DFT results

Crystal & System & Functional & Remark & Result \\
\hline
α-cristobalite SiO2(101) with 4.9 single silanols per nm² & reaction O-SiMe2(NMe2)* + H → O-SiMe(NMe2)* + CH4 (ligand's removal by a hydrogen atom; following O-H* + SiMe2(NMe2)2 → O-SiMe2(NMe2)* + HNMe2; the grafted Si is bonded to one O of the surface), 1.63 nm² cell & r2SCAN+rVV10 & not checked against measurements & adsorption energy prior to reaction, negative for binding -0.05 eV; reaction energy ΔE, separated reactants → separated products -0.65 eV; reaction energy from separated reactants to adsorbed products, before desorption -0.84 eV; desorption energy of the gas-phase product 0.18 eV \\
the gas-phase reaction Mo(O)HBr3 → MoOBr2 + HBr & - & transition-state theory on r2SCAN-D4//ωB97M-V & not checked against measurements; the program warned about an electronic state; the products need a change of spin & log10 of the high-pressure-limit rate constant in s⁻¹ at 200 °C 2.4; log10 of the high-pressure-limit rate constant in s⁻¹ at 300 °C 4.4; log10 of the high-pressure-limit rate constant in s⁻¹ at 400 °C 5.8 \\
a-InGaZnO (In:Ga:Zn = 3:1:1) & H atom (neighbours Zn at 1.70 Å (which has 4 O), Zn at 2.04 Å (4 O); nearest O at 2.28 and 2.31 Å) with the most spin in its sphere at interstitial H (charge 0; as H on metal; nearest metals Zn at 1.7 Å, Zn at 2.0 Å, In at 2.9 Å, In at 3.0 Å and In at 3.2 Å) & LAK on r2SCAN geometries & a learned potential made the glass; the structure isn't a minimum in HSE06; this form is never the stable one in HSE06 & isotropic hyperfine constant A$_{iso}$ of ¹H 935 MHz; ¹H HFCC (smallest-magnitude principal component) 930 MHz; ¹H hyperfine coupling tensor principal component (intermediate in magnitude) 936 MHz; ¹H hyperfine interaction along the principal axis of strongest coupling 939 MHz \\
slab model of the monoclinic Hf$_{0.5}$Zr$_{0.5}$O$_2$ ($\bar{1}$11) surface (P21/c, free-standing, 5 cation layers) & Hf and Zr in alternate planes, in-plane lattice relaxed, with areas as cut, bare & r2SCAN+rVV10 & not checked against measurements; the k-mesh can miss a band edge & χ (bulk CBM, two-surface average) 2.94 eV \\